First-principles data

Task: estimate the ωB97M-V//ωB97X-D3(BJ) result for the exit-channel complex of the protolysis Ta(CH3O)4(OH)(g) + H2O(g) → Ta(CH3O)3(OH)2(g) + CH3OH(g) (singlet) (remark: not checked against measurements).
Answer: enthalpy at 298 K relative to the separated reactants -47.0 kJ/mol

Q: What does HSE06-D3//r2SCAN+rVV10 give for dicobalt hexacarbonyl tert-butylacetylene adsorbed on hydroxylated monoclinic HfO2(-111), with 2.3 terminal OH, 2.3 bridging OH and 2.3 H2O per nm² (coverage 0.76 per nm², intact) (remark: not checked against measurements)?
A: The adsorption energy (negative if bound) is -1.06 eV.

Task: estimate the r²SCAN result for a molecule of N2 occupying an interstice in an amorphous oxide of In and Ga in the atomic ratio 1:1 (at a site beside a void where it rests at charge 0 as an N2 molecule, with N bonded to no metal, and N bonded to no metal, Fermi level at the conduction band minimum, against N2 gas) (remark: a learned potential made the glass; not checked against measurements; without dispersion; one site in one model; includes a lasting rearrangement of the glass).
Answer: formation energy (charge 0) 1.00 eV

Q: What does CCSD(T)//ωB97X-D3(BJ) give for the dissociation of an isolated MoCl4Br molecule into MoCl4 and Br⁻ upon capture of a free electron (remark: not checked against measurements; some of this molecule's thresholds have a large triples correction)?
A: The thermochemical threshold energy at 0 K is -1.99 eV.

Q: What does rev-vdW-DF2//r2SCAN+rVV10 give for Mo(100) slab, initially bare, with Br surface coverage of 15.2 atoms per square nanometre (0.79 nm² cell) (remark: a rebuilt layer, which a real surface needn't reach; r2SCAN+rVV10 missed its lab check on level shifts; r2SCAN+rVV10's magnetism here may be an artefact)?
A: The work function is 5.74 eV and the change in work function from the unmodified surface is 1.38 eV.

Task: estimate the r2SCAN+rVV10 with PBEsol's Born charges and ε∞ result for Ruddlesden-Popper Ca4Zr3O10 ((001) film at -2% biaxial strain, space group P21/c, the ideal Ruddlesden-Popper cell's axes a ≤ b, single domain at 0 K and fixed strain) (remark: not checked against measurements; the Ruddlesden-Popper cell can't hold tilts that may lower it).
Answer: permittivity between fields of ±1 MV/cm (normal to the film) 33.6, polarization induced by 1 MV/cm (normal to the film) 2.89 μC/cm² and energy density stored at 1 MV/cm (normal to the film) 1.44 J/cm³

Task: estimate the HSE06 ΔSCF result for a Si atom (bonded to 4 O at 1.61 to 1.63 Å; 2.3 Å from the defect's centre; 4.2 Å into the amorphous SiO2 from the interface) at an O vacancy (charge +2; 6.2 Å into the amorphous SiO2 from the interface) in a stack of monoclinic HfO2(001) on amorphous SiO2 (remark: atoms' shifts narrowly missed their lab check; one small model of the interface; includes a wider rearrangement of the stack; not converged with the cell's size; the frozen core made Si's shifts 12% too large in test molecules).
Answer: core-level Si 2p binding-energy shift (relative to the mean line inside the amorphous SiO2 without the defect) 0.41 eV

Task: estimate the r2SCAN on HSE06 geometries result for Se replacing N (Se_N) in wurtzite AlN (space group P6_3mc) (charge 0, spin 1/2, about Cs symmetry, nucleus: Se with 4 Al at 2.28 to 2.36 Å, part of the defect, 2.36 Å from the atom with the most spin).
Answer: net spin on the atom (in its Voronoi cell) 0.000 electrons

Q: What does r²SCAN give for V at the coincidence interface of Cu(111) with Ta-terminated WC-type TaN(0001) (one solute atom per 0.66 nm², matched at 4:3 surface cells, rotated by 30°, TaN strained by -0.6% and -0.6%) (remark: not checked against measurements; an idealized interface, with no sites tried inside the TaN)?
A: The segregation energy from a substitutional site in bulk Cu (negative if bound) (most stable site) is -0.50 eV.

Q: What does optB86b-vdW on r2SCAN geometries give for Hf diffusion by exchange with a vacancy in hexagonal Ti5Si3 (space group P6_3/mcm) (on Ti's site, paired with a vacancy of Ti) (remark: the same calculation in r2SCAN missed its lab check; a structure wasn't relaxed in its final electronic state)?
A: The activation energy of diffusion at a fixed vacancy concentration is 2.76 eV.

Task: estimate the B3LYP-D4/C-PCM with no outer waters result for [Zr(H3SiO4)(OH)2(H2O)3]⁺ dissolved in water (distorted octahedral, singlet, ligand bound by 1 O, protonated at O ×3; ligand, in any protonation state: silicate).
Answer: O-H bond length of the most positive H 0.971 Å, zero-point energy 377.9 kJ/mol and coordination number of Zr 6

Task: estimate the RPBE//rev-vdW-DF2 result for Hf(cyclo[C(CH2)CHCHCHCH])(CH3O)(MeCp)(CH3) adsorbed on Hf/N-terminated HfN(100) (remark: the same calculation in rev-vdW-DF2 missed its lab check; an adsorbate's ring lies on the surface, and has nearly left its metal).
Answer: formation energy (against Hf(s), CH4(g), H2O(g) and H2(g)) 13.63 eV